DFT results

With PBE+D3, we obtain for RuO2 [P42/mnm] a spin moment of Ru of 0.00 μB.